| formula | case | theory | remark | quadrupole coupling C_Q of ¹⁷O [MHz] |
|---|---|---|---|---|
| amorphous InGaZnO4 of low density (5.24 g/cm³) | O atom (bonded to 1 In, 1 Ga and 1 Zn; 3.82 Å from the defect) at interstitial H (charge +1; as a hydroxyl; nearest metals Zn at 2.4 Å, In at 2.5 Å, In at 2.7 Å, In at 2.7 Å and Zn at 3.6 Å) | HSE06 on r2SCAN geometries | such values missed their lab check; a learned potential made the glass | 4.40 |